{"compound": "VPt3", "space_group": "I4/mmm", "system": "on the lattice of VAg3", "method": "DFT-HSE06", "DOS within ~0.2 eV of E_F [states/eV per atom]": 0.645, "spin polarization ratio near the Fermi energy [%]": 54.80, "maximum site-projected spin moment [Bohr magnetons]": 2.163, "experimental value": "unstrained VPt3 (phase not stated): ordered moment = 1 μB (for V, 1.7 K, atomically ordered)"}